With r2SCAN, we obtain for VW2Si6 [No. 71] a mean density of states in a window of roughly ±0.2 eV centred on EF of 0.287 states/eV per atom.